Calculated properties

[Boltzmann equation in r²SCAN+U] Li2CoO2 (space group No. 164) (remark: without scattering by spins): ratio of the best direction's lattice thermal conductivity to the worst's at 300 K by the Boltzmann equation in r2SCAN+U = 1.14, lattice thermal conductivity in its worst direction at 300 K by the Boltzmann equation in r2SCAN+U = 10.02 W/(m K), mean lattice thermal conductivity in r2SCAN+U at 300 K = 10.96 W/(m K)